Simulation summary

low cristobalite (SiO₂), (100) surface, 5.0 Å thick layer
functional: PBE
conduction band minimum below the vacuum level: 2.7 eV
experimental value: SiO2 (phase not stated): electron affinity 0.9 eV

GaInAsSb [R3m], (112̄0) surface, 4.4 Å thick layer
functional: WC
conduction band minimum below the vacuum level: 3.6 eV

Al2CTe, (11-20) film, about 7 Å thick (on the ordered crystal's own axes)
functional: WC
conduction band minimum below the vacuum level: 3.9 eV

rhombohedral WS₂, free-standing 2D crystal, 2 monolayers
functional: PBE0@PBE
remark: doubtful
conduction band minimum below the vacuum level: 3.2 eV

SnSSe, free-standing 2D crystal
functional: PBEsol
remark: doubtful
conduction band minimum below the vacuum level: 5.4 eV

SiS₂, (110) slab, thickness of about 10 Å, with substitution of the outermost S by Te
functional: HSE06@PBE
conduction band minimum below the vacuum level: 3.8 eV

MgO, (001) surface, 6.4 Å thick layer
functional: PBE+D3
conduction band minimum below the vacuum level: 1.7 eV
experimental value: MgO (Fm-3m): electron affinity 1 eV

Sn2Pt2Se7S, sheet
functional: LDA
remark: doubtful: the reference from which the result counts may be unsound
conduction band minimum below the vacuum level: 4.8 eV